Computed values

KCu2Si2 (space group I4/mmm) by r2SCAN -> bulk modulus 75 GPa